At the DFT (r2SCAN) level, Ag3NbO4 (Pmn2_1) shows a silver 4d occupation number per atom of 9.8, a band center ε_4d − E_VBM of occupied Ag states of -2.41 eV, a niobium 4d occupation number per atom of 2.7, a band center ε_4d − E_VBM of occupied Nb states of -4.19 eV, an oxygen 2p occupation number per atom of 4.9 and a band center ε_2p − E_VBM of occupied O states of -3.36 eV.